First-principles data

* Ga2Al3P3As2 [Imm2]: DD-r²SCANH theoretical energy gap 2.35 eV